Simulation summary

Within HSE06+D3(BJ), a nanosheet of Ti₂HfTe₆ [P3̄1m, trigonal] (4-layer-thick film) is found to have an electronic density of states near the Fermi level (within about 0.2 eV) of 0.262 states/eV per atom. The (0001) face of AuPt₃Sb₈ [R3̄, rhombohedral] (t_film = 3.8 Å) was studied in r2SCAN+SOC (remark: doubtful), where its electronic density of states near the Fermi level (within about 0.2 eV) equals 0.422 states/eV per atom. Within r²SCAN, the (101) surface of Ba2Zn [I4/mcm] (8.2 Å film) is found to have an electronic density of states near the Fermi level (within about 0.2 eV) of 1.399 states/eV per atom. Within LDA, the (010) face of V₂AlTiC₄ [C2/m, monoclinic] (t_film = 5.9 Å) is found to have an electronic density of states near the Fermi level (within about 0.2 eV) of 0.413 states/eV per atom. Within r2SCAN+rVV10, the (100) face of Pd₃Pt₂Fe₄ [C2/m, monoclinic] (t_film = 8.0 Å) is found to have an electronic density of states near the Fermi level (within about 0.2 eV) of 0.760 states/eV per atom, a spin polarisation of the electronic states near the Fermi level of -68.37 % and a highest spin magnetic moment among all atomic sites of 3.412 Bohr magnetons. The (100) face of In₄Co₂Sc₅ [Pbam, orthorhombic] (t_film = 11.2 Å) was studied in PBEsol, where its electronic density of states near the Fermi level (within about 0.2 eV) equals 0.709 states/eV per atom. A nanosheet of BiHfTe [R3̄m, rhombohedral] (2-layer-thick film) was studied in rev-vdW-DF2, where its electronic density of states near the Fermi level (within about 0.2 eV) equals 0.456 states/eV per atom. The (010) face of PtBa₂Si [Amm2, orthorhombic] (t_film = 5.0 Å) was studied in r²SCAN, where its electronic density of states near the Fermi level (within about 0.2 eV) equals 0.686 states/eV per atom.